formula  space group  case  measured  theory  remark  result
In₃BN₄  R3̄m  -  -  WC  doubtful: the gap is so narrow that the bands may be inverted  orientationally averaged effective hole mass (harmonic average) 0.567 mₑ
rock-salt TiN  Fm3̄m  -  plasma energy = 7 eV  optB88-vdW  -  density of states within about 0.4 eV of the Fermi energy 0.435 states/eV per atom; unscreened plasma energy averaged over polarisation directions 7.564 eV; ρ_0λ averaged over transport directions 6.068 10⁻¹⁶ Ω m²
RuWGe₂  Fm3̄m  -  -  GGA-PBEsol  -  cell volume per atom 14.3 Å3/atom
MoVTaC₂  R3m  -  -  GGA-PBEsol  -  compression modulus 286 GPa
wurtzite AlN  P6₃mc  +1% (0001) biaxial strain  -  LDA  -  average electron effective mass 0.33 mₑ
CaGeN₂  R3̄m  -  -  PET-OMat-S (machine-learned potential)  -  cell volume per atom 18.1 Å3/atom
alpha-MoB2  P6/mmm  at 5 GPa  -  LDA  without LO-TO splitting  top zone-centre optical mode 875 1/cm
WTaSi₄  P4/mmm  -  -  PET-MAD-S 1.6 (machine-learned potential)  -  cell volume per atom 13.8 Å3/atom
cubic perovskite HgCsF₃  Pm3̄m  under 10 GPa  -  mBJ  doubtful  orientationally averaged effective hole mass (harmonic average) 0.957 mₑ
VHf₂N₃  P3̄m1  -  -  GGA-PBEsol  doubtful  in-plane ρ_0 × λ (⊥ c) 7.687 10⁻¹⁶ Ω m²; c-axis resistivity scaling figure of merit (ρ_0λ) 10.14 10⁻¹⁶ Ω m²; Poisson's ratio (Hill) 0.254; polycrystalline longitudinal elastic wave velocity v_l 6.554 km/s; speed of sound (shear waves, polycrystal) 3.765 km/s; Debye temperature from elastic constants 569.2 K
Be  P6₃/mmc  -  -  GGA-PBE  -  c-axis resistivity scaling figure of merit (ρ_0λ) 25.83 10⁻¹⁶ Ω m²
GaScYN₃  P3m1  -0.75% (0001) biaxial strain  -  mBJ  -  orientationally averaged effective hole mass (harmonic average) 0.762 mₑ